Simulation summary

1. Hf2S2SeTe (P3m1), neutral Li interstitial, 24-atom cell, from the pure elements: optB86b-vdW (remark: doubtful: it includes the strain energy of another functional's geometry) formation enthalpy -1.34 eV
2. MnZnAl4Te8 (#1), neutral Li interstitial (Li_i), 28-atom cell, from the pure elements: PBE (remark: doubtful: it includes the strain energy of another functional's geometry) formation enthalpy -0.47 eV